First-principles data

a two-atom system of uncharged Mn and Ta in free space (lowest-energy state found, classical scattering from the repulsive branch, Ta incident on Mn at rest, as a function of laboratory energy) was studied in scalar-relativistic r2SCAN (remark: not checked against measurements), where its nuclear stopping cross section (at 429 eV) equals 579 eV Å², its nuclear stopping cross section (at 1288 eV) equals 1170 eV Å², its nuclear stopping cross section (at 4294 eV) equals 2310 eV Å² and its nuclear stopping cross section (at 12881 eV) equals 3830 eV Å².

Within PBE0-D3(BJ)//ωB97X-D3(BJ), the gas-phase dissociation n-C5H12 → CH3CH2CHCH2CH3 + H (parent molecule: pentane) (remark: not checked against measurements) is found to have a bond dissociation energy at 0 K of 3.99 eV.

Within r2SCAN+rVV10, one CH4 molecule in organosilicate glass (SiCOH) with two methyl groups to three Si (modelled as Si27C18O45H54) (at one cell's bottleneck, centred 1.77 Å from the nearest atom of the undisturbed glass, closest contact H to H 2.15 Å, at the transition state) (remark: the glass is a bond-switching model; the gas only turns or shifts at the saddle; one of the path's saddles is unconfirmed, so the barrier may be too low; a lower path may be missing; the top is approximate, as no saddle converged) is found to have a harmonic wavenumber of the guest with the glass held still (13th highest mode) of 180 cm-1.

the formation of SiF* and an adsorbed iodine atom from SiFI* on silicon-terminated C49-type TiSi2(021) (Miller indices for a < c < b) was studied in rev-vdW-DF2 (remark: the saddle has no imaginary mode on a rigid slab; the surface itself rearranges; the barrier may be too low, as DFT didn't follow the whole path), where its Si-I distance in the transition state (breaking bond) equals 2.93 Å, its net Bader charge on the adsorbate in the transition state equals -0.50 e and its zero-point correction to the forward barrier equals -0.02 eV.

an isolated slab with 6 metal-atom layers built from bulk P42/nmc HfO2 in the (101) orientation (surface cell repeated 1 by 2, nothing adsorbed, indexed using cell edges of 3.6, 3.6 and 5.2 Å) was studied in r2SCAN on r2SCAN+rVV10 geometries (remark: not checked against measurements; it may have no barrier to the lower form; only metastable), where its surface energy (mean of both faces) equals 1.30 J/m², its energy relative to the bulk monoclinic (P21/c) phase equals 449.1 meV per cation and its magnitude of the difference between its faces' vacuum levels equals 0.00 eV.

HF/Rh(111) was studied in optB88-vdW//rev-vdW-DF2 (remark: the same calculation in rev-vdW-DF2 missed its lab check on binding energies), where its harmonic free energy of adsorption at 10 Pa (200 °C) equals 0.67 eV, its harmonic free energy of adsorption at 10 Pa (300 °C) equals 0.85 eV and its harmonic free energy of adsorption at 10 Pa (400 °C) equals 1.02 eV.

Within one-shot HSE06 on r2SCAN+rVV10 orbitals and geometries, an isolated slab with 5 metal-atom layers built from bulk P21/c Hf0.5Zr0.5O2 in the (-111) orientation (Hf/Zr in alternate layers, double-sided adsorption, 1 HF per side, cell area 44 Å²) (remark: this method missed its lab check; sensitive to the arrangement of H; the k-mesh can miss a band edge) is found to have an ionisation energy (from the bulk band edge, face with the higher vacuum level) of 7.56 eV and an ionisation energy (from the bulk band edge, face with the lower vacuum level) of 7.48 eV.

Within PBEsol + Boltzmann transport, C54 TiSi2(001) under a thin melt-quenched TiN layer (layer of 45 atoms per nm², mean of 2 samples, 157 Å² surface cell, with a the shortest axis and c the longest) (remark: the same calculation in r2SCAN missed its lab check on pure metals; a learned potential made the layer; the bare face reconstructs in this cell; so thin a layer can crystallize, which makes the result depend on the cell) is found to have a diffuseness 1 - p of electron scattering (share of drift momentum lost, 0 if specular) of 0.742, an added resistivity times thickness per surface of a thick film (averaged over current directions) of 12.24 μΩ cm nm, an added resistivity times thickness per surface of a thick film (current along [100]) of 13.45 μΩ cm nm and an added resistivity times thickness per surface of a thick film (current along [010]) of 11.02 μΩ cm nm.

tetragonal (P4mm) PbTiO3(001) sandwiched between RuO2-terminated SrRuO3(001) electrodes under short-circuit conditions (PbO-terminated film of 13 cation planes, cubic perovskite SrRuO3 electrodes coherently strained to the film, sharp interfaces, monodomain) was studied in LDA on r2SCAN+rVV10 geometries (remark: the same calculation in r2SCAN+rVV10 missed its lab check; a band edge is near the Fermi level in r2SCAN+rVV10, so carriers may spill into the film; includes any change in the interface's bonding), where its change in the electron barrier on polarization switching (pointing away from the electrode minus toward it) equals 0.95 eV.

Within r2SCAN+rVV10, the reaction Co* + 2 Cl* + HCOOH(g) → Co vacancy + CoCl(HCOO)(g) + HCl(g) at a top Co atom (originally bonded to 5 Cl) on CoCl2(10-14) slab (A = 1.49 nm² per surface cell) (remark: this method missed its lab check on which materials etch) is found to have an overall reaction energy per atom removed of 3.06 eV.

polar orthorhombic (Pca21) ZrO2 with La on 3.12% of the cation sites, Y on 3.12% of the cation sites and compensating vacancies on 1.56% of the O sites (stress-free, one quasi-random Zr30LaYO63 cell, single domain, axis 1 the long one and 3 along the polarization as counted from fluorite) was studied in r2SCAN+rVV10 (remark: not checked against measurements), where its elastic constant C11 equals 357 GPa, its elastic constant C22 equals 356 GPa, its elastic constant C33 equals 354 GPa, its elastic constant C23 equals 116 GPa, its elastic constant C13 equals 108 GPa and its elastic constant C12 equals 139 GPa.

Within r2SCAN+rVV10, tetrakis(ethylmethylamido)hafnium adsorbed on a full inhibitor layer of acetylacetone (enol) (bound by Hacac + NH2* → C5H7O2* + NH3; 3.4 per nm²), less one molecule per cell, on a-Si3N4 surface bearing 4.3 NH2 groups and 4.3 NH groups per nm² (slab cell with a surface area of 1.16 nm²) (remark: not checked against measurements; crowded by its periodic images; one patch of a glass that a learned potential made; the slab has a lower form) is found to have a molecular adsorption energy (negative if bound) of -1.17 eV.

single hafnium atom on free-standing graphene with a four-atom vacancy centred on one C with its three neighbours, its 6 edge atoms each bonded to one H (TS for passing through the sheet) was studied in r2SCAN+rVV10, where its deformation energy of the sheet equals 1.65 eV.

Within PBEsol (partly with r2SCAN force constants) + T-matrix and Boltzmann transport, a Bi atom occupying a Si lattice site in 3C-silicon carbide in F-43m (q = +1, defect density 1×10²⁰ cm⁻³, without phonon-carrier scattering) (remark: the same calculation in r2SCAN missed its lab check on dopants that give free carriers; the defect's scattering is probably a little low; from a small supercell, whose images affect the defect strongly) is found to have a reduction of the lattice thermal conductivity at 300 K of 67 % and an added thermal resistivity at 300 K of 4.2 m K/kW.

An O atom (bonded to 2 In and 2 Zn at 1.91 to 2.12 Å) in a-In-Zn-O (cation ratio In:Zn = 1:1) (quenched structure 1, no defects) was studied in HSE06 on r2SCAN geometries (remark: such values missed their lab check; a learned potential made the glass), where its quadrupole coupling C_Q of ¹⁷O equals -1.62 MHz.

Within transition-state theory on ωB97M(2)//PBE0-D3(BJ), the gas-phase reaction TiEt4 + NH3 → TiEt3(NH2) + C2H6 (remark: not checked against measurements; the barrier from the reactants' complex may be much higher) is found to have a log10 of the rate per molecule in s⁻¹ under 100 Pa of the co-reactant (200 °C) of -4.1, a log10 of the rate per molecule in s⁻¹ under 100 Pa of the co-reactant (300 °C) of -3.1 and a log10 of the rate per molecule in s⁻¹ under 100 Pa of the co-reactant (400 °C) of -2.4.

Within DFT (PBEsol), polar orthorhombic (Pca21) Hf0.5Zr0.5O2 with Ga on 6.25% of the cation sites and compensating vacancies on 1.56% of the O sites (+1% biaxially strained (001) film, disorder represented by a single Hf15Zr15Ga2O63 SQS, concerted polarization flip, polar and spacer layers exchanging roles) (remark: not checked against measurements) is found to have a switching barrier of 20.3 meV per formula unit, an energy of the reversed state relative to the start, with the dopants left in place of 16.6 meV per formula unit and a spontaneous polarization (half the charge switched along c) of 42.6 μC/cm².

Al(CH3) adlayer on the Al/Ir-terminated IrAl(110) surface (lateral cell area: 1.02 nm²) was studied in r2SCAN+rVV10//rev-vdW-DF2 (remark: not checked against measurements; the surface itself rearranges; a forced packing, past saturation), where its mean formation energy per adsorbate (10.8 per nm², against Al(s), CH4(g) and H2(g)) equals -0.19 eV.

Ni2SrAs2 in I4/mmm (geometry optimized at the r²SCAN level) was studied in r2SCAN + spin-orbit coupling, where its product ρλ of resistivity and mean free path (constant mean free path, along a) equals 9.73 ×10⁻¹⁶ Ω m², its product ρλ of resistivity and mean free path (constant mean free path, along c) equals 22.9 ×10⁻¹⁶ Ω m² and its product ρλ of resistivity and mean free path (constant mean free path, from the conductivity's mean over directions) equals 12.0 ×10⁻¹⁶ Ω m².

Within r2SCAN+rVV10, a gain peak (mostly the O-H stretch of weakly hydrogen-bonded OH bonded to two Al) in the infrared difference spectrum (after less before, reacting groups only, field normal to the surface, 20 cm-1 line width) of the step O-H* + MoCl5 → O-MoCl4* + HCl on hydroxylated α-Al2O3(0001) slab bearing 15.3 bridging OH per square nanometer of surface (A_cell = 1.4 nm²) (remark: such values missed their lab check in r2SCAN+rVV10; the product may have lower forms) is found to have a harmonic wavenumber of 3732 cm-1.

Within r2SCAN+rVV10, the etch step *AuF + *F → AuF2(g) (the Au is an adatom, and takes F from the terrace) on Au(111) with 7.7 F per nm² on its terrace (1.16 nm² cell) (remark: the initial surface has a lower form) is found to have a zero-point correction to the activation barrier of -0.01 eV.

ion-pair production in the gas phase (e + BBr3(CO) → CO⁺ + BBr3⁻ + e) was studied in CCSD(T)//ωB97X-D3(BJ) (remark: not checked against measurements), where its thermochemical threshold energy at 0 K equals 13.08 eV.

A C atom (bonded to H and 2 O) of intact adsorbed HCOOH on clean amorphous InGaZnO4 (adsorbate coverage of 0.86 per nm²) was studied in r2SCAN ΔSCF on r2SCAN+rVV10 geometries (remark: not checked against measurements; one small patch, and a learned potential made the glass; at best metastable, as a reacted form is lower; less sure, as electrons probably drifted into a level that the hole pulls down), where its core-level C 1s binding-energy shift (relative to C bonded to H and 2 O in gaseous HCOOH) equals -0.70 eV and its final-state (screening) part of the C 1s shift (relative to C bonded to H and 2 O in gaseous HCOOH) equals -2.23 eV.

Within LC-ωPBE-D3(BJ)/SMD//B3LYP-D4, aqueous Ge–H oxidation of Ge, modeled by the cluster GeH2(GeH3)-H, with HO2⁻ as the oxidizing agent (etchant conc. 1 M, single-step oxidation, 3 added explicit H₂O) (remark: this method missed its lab check) is found to have a Gibbs energy of the reactant complex relative to the separated reactants (25 °C) of 17.0 kJ/mol, a Gibbs energy of the transition state relative to the separated reactants (Ge-O forms, H-O forms, Ge-H breaks and O-O breaks, 25 °C) of 163.2 kJ/mol and a Gibbs energy of the product complex relative to the separated reactants (25 °C) of -335.9 kJ/mol.

Within r2SCAN+rVV10, the band of the rock of CH3 bonded to C (mixed with the N-C stretch of CH2 bonded to C and N; the 3rd highest in wavenumber of 4 such; 2 modes per cell) at the reacting site after the step O-H* + Hf(NEtMe)4 → O-Hf(NEtMe)3* + HNEtMe on amorphous SiO2 slab bearing 4.1 OH per square nanometer of surface (A_cell = 1.5 nm²) (remark: such values missed their lab check in r2SCAN+rVV10; one small patch, and a learned potential made the glass; the product may have lower forms) is found to have a harmonic wavenumber (intensity-weighted mean) of 891 cm-1 and a harmonic wavenumber with D in place of H of 723 cm-1.

Au substituting for Mo at the unstable stacking fault for 1/2[1-11] slip on (110) in Mo (molybdenum) in Im-3m was studied in r2SCAN meta-GGA (remark: not checked against measurements), where its segregation energy (on the site nearest the fault plane, negative if bound) equals -1.028 eV and its change in the fault energy per 1% of sites (estimated for a dilute random solution) equals -52.6 mJ/m².

Within harmonic transition-state theory on rev-vdW-DF2, the reaction Al(hfac)I2* → Al(hfac)I* + I* on Al-terminated θ-CuAl2(001) (hfac: hexafluoroacetylacetonate) (remark: this method missed its lab check on barriers; an adsorbate has partly split; an earlier saddle may be higher) is found to have a log10 of the forward rate constant in s⁻¹ (200 °C) of 12.5, a log10 of the forward rate constant in s⁻¹ (300 °C) of 12.4 and a log10 of the forward rate constant in s⁻¹ (400 °C) of 12.4.

Within ωB97M-V/SMD//B3LYP-D4, the fourth transition state in the aqueous cleavage of the Si-Si bond of Si(SiH3)(OH)2-SiH3 (a cluster model of silicon) by water (helped by ethylenediamine) (3 further explicit waters, etchant at 1 mol/L, associative path; at this point: H transfer) is found to have an intrinsic atomic orbital charge on the central Si of 1.52 e and an intrinsic atomic orbital charge on the leaving Si of -0.01 e.

Within rev-vdW-DF2, the reaction Ti(CH3NCH2)(N(CH3)2)Cl2* → Ti(N(CH3)2)Cl2* + CH3NCH2* on Al-terminated γ-TiAl(110) (remark: this method puts whole depositions too far uphill) is found to have a reaction energy (each species adsorbed separately) of 0.11 eV.

polar orthorhombic (Pca21) Hf0.5Zr0.5O2 with Sc on 6.25% of the cation sites and compensating vacancies on 1.56% of the O sites ((001) film at 0% biaxial strain, one quasi-random Hf15Zr15Sc2O63 cell, uniform polarization reversal with oxygen crossing the cation planes, through Pbcm) was studied in DFT (PBEsol) (remark: the same calculation in r2SCAN+rVV10 missed its lab check; real films switch at far lower fields), where its intrinsic coercive field from the path's steepest slope (forward) equals 17.3 MV/cm and its intrinsic coercive field from the path's steepest slope (backward) equals 16.9 MV/cm.

the transfer of one hydrogen atom from adsorbed CHOH to the Mo/N-terminated β-Mo2N(001) surface to leave adsorbed HCO was studied in harmonic transition-state theory on r2SCAN+rVV10//rev-vdW-DF2 (remark: the same calculation in rev-vdW-DF2 missed its lab check on barriers), where its log10 of the backward rate constant in s⁻¹ (300 °C, per site at unit coverages) equals -2.8.

the aqueous-phase hydrolysis of the Si-N linkage by H3O⁺ in the Si(CH3)3-NHSiH3 cluster representing SiCN (3 extra explicit H2O, [etchant] = 1 M, associative pathway) was studied in ωB97M-V/SMD//B3LYP-D4 (remark: this method missed its lab check), where its electronic energy of the reactant complex relative to the separated reactants equals -55.4 kJ/mol, its electronic energy of the first transition state relative to the separated reactants (Si-O forms) equals -37.4 kJ/mol, its electronic energy of the intermediate relative to the separated reactants (adduct) equals -45.5 kJ/mol, its electronic energy of the second transition state relative to the separated reactants (Si-N breaks) equals -39.8 kJ/mol and its electronic energy of the product complex relative to the separated reactants equals -99.6 kJ/mol.